First-principles data

At the GGA-PBEsol level, Cu₂Ga₂SeTe₃ [C2] (-3.6% biaxial strain in the (001) plane) shows a ΔE vs. the undeformed cell of 20.09 meV atom⁻¹ and an avg. in-plane stress (+ = tension) of -3.593 GPa.

According to HSE, In₂AlGaSe₄ [P1] has a calculated minimum direct band gap of 1.125 eV.

According to GGA-PBEsol, ZrTiV2Si2 [P4mm] has a lowest optical phonon frequency at Γ (imaginary shown as negative) of 155.1 cm-1.

According to r²SCAN, TiIn3 [I4/mmm] has an average volume per atom of 21 Å³/atom.

At the SOGGA level, Nb₃VC₂Si₂ [Pm] shows an average volume per atom of 13 Å³/atom.

According to optB86b-vdW, LiCu₂SbS₄ [I4̄] (remark: doubtful: the gap is so narrow that the bands may be crossed or inverted) has a calculated minimum direct band gap of 0.092 eV.

According to MACE-MPA-0 (machine-learned potential), Al4N3P [P3m1] (at 6 GPa) (remark: without LO-TO splitting) has a highest-frequency Γ mode without LO–TO splitting of 767 cm-1.

At the PET-OMat-S (machine-learned potential) level, LaSc₂InN [P4/mmm] (remark: doubtful: the cell and its end members may not have kept one structure) shows a mixing energy relative to Sc₃InN and La₃InN in the Pm3̄m structure of 143.9 meV atom⁻¹.

According to HSE, LaZnSi [P6₃/mmc] (remark: without LO-TO splitting) has a highest-frequency Γ mode without LO–TO splitting of 327 cm-1.

At the DFT-LDA level, TaNb₂WO₆ [R3] shows a calculated bandgap energy of 0.0 eV.

According to rVV10, Ge4F4I3Br [Cm] has a heat of formation of -1.5 eV per atom.

At the PET-OMat-S (machine-learned potential) level, ScRhPtIn [I4̄m2] (remark: without LO-TO splitting) shows a highest-frequency Γ mode without LO–TO splitting of 245 cm-1.

According to GGA-PBEsol, LaTaGe [P4/nmm] has a heat of formation of -0.5 eV per atom.

According to HSE, Ta₂V₄CN₂ [C2] (remark: doubtful: it includes the strain energy of another functional's geometry) has a heat of formation of -0.9 eV per atom.

At the PBEsol+DMFT level, Mn₃Si [Fm3̄m] shows a max. long-lived d moment (PM state) of 2.223 μ_B and a maximum instantaneous local moment of a d shell of 2.699 μ_B.

According to HSE, NaRhS₂ [P3̄m1] (+2% uniaxial strain along [11-20]) has a calculated minimum direct band gap of 2.232 eV.